compound & symmetry & case & method & work function Φ [eV] \\
\hline
Mg$_{2}$La$_{2}$Sb$_{2}$N & I4/mmm, #139 & (001) slab, 8.0 Å thick layer & DFT-HSE06 & 1.69 \\
Cs$_{2}$TaBr$_{6}$ & P-3m1, #164 & (0001) slab, 18.8 Å thick layer & DFT-PBEsol & 3.51 \\